Calculated properties

Compound	System	Functional	new N-P bond length in the product [Å]
(0001)-oriented β-Si3N4 covered by NH2 and NH species at respective areal densities of 6.0 and 6.0 per nm²	etch step (*N)SiF3 + PF3(g) → *N(PF2) + SiF4(g) (PF3 breaking the last Si-N back bond; once the site has reacted with 2 HF), 1.50 nm² cell	r2SCAN+rVV10	1.68